DFT results

crystal & symmetry & system & functional & result \\
\hline
As$_{5}$P$_{3}$ & P3m1 & +3% strain along the [11$\bar{2}$0] axis, no transverse cell relaxation & r²SCAN+rVV10 & electronic DOS in a window of about ±0.2 eV centered on the Fermi energy 0.126 states/eV per atom \\
Al$_{2}$InAs$_{2}$Sb & Pm & - & SOGGA11 & mean atomic volume 26.5 A^3/atom \\
ScAu4Al & F-43m & - & WC & ΔH$_{f}$ -0.23 eV atom⁻¹ \\
Cl & P21/c & at 4.5 GPa & rVV10 & lowest Γ-point phonon frequency excluding acoustic modes (imaginary reported as negative) 100.5 1/cm \\
Sc$_{3}$Sb$_{2}$Se & Immm & - & DFT-HSE06 & electronic DOS in a window of about ±0.2 eV centered on the Fermi energy 0.288 states/eV per atom \\
LaZr2NbO8 & I-4 & - & DFT-HSE06 & length of lattice vector a 5.280 angstrom; length of lattice vector c 10.69 angstrom; crystallographic density D$_{x}$ 6.041 g/cc; average distance from each atom to its closest neighbor 2.002 angstrom \\
WTi$_{4}$ & I4/m & - & DFT-HSE06 & mean atomic volume 17.0 A^3/atom \\
Ga$_{2}$Ni$_{3}$Mn & P$\bar{3}$m1 & +1.5% (0001) biaxial strain & HSEsol & net magnetic moment μ 0.98 μ_B/atom \\